DFT results

Formula, Space group, System, Method, d(N–S) at the defect [Å], net integrated spin magnetization [μ_B]
monoclinic HfO2, P21/c, "N on O's site next to S on O's site, charge +1, at a 3-fold site of O, C1 symmetry", r²SCAN, 1.723, 0